DFT results

When an As vacancy near the interface of In$_{0.5}$Al$_{0.5}$As strained in-plane to the In$_{0.5}$Ga$_{0.5}$As(001) lattice (2.2 Å deep in In$_{0.5}$Al$_{0.5}$As from interface 1, site coordinated by 2 Al and 2 In) is calculated with HSE06 (remark: one site in one model; one charge is only metastable; this method missed its lab check), the transition level above valence band of In0.5Al0.5As (+1/-1) is 0.97 eV, the transition level below conduction band of In0.5Al0.5As (+1/-1) is 0.37 eV, the transition level above valence band of In0.5Ga0.5As (0/-1) is 0.66 eV, the transition level below conduction band of In0.5Ga0.5As (0/-1) is -0.15 eV, the transition level above valence band of In0.5Al0.5As (0/-1) is 0.88 eV and the transition level below conduction band of In0.5Al0.5As (0/-1) is 0.45 eV.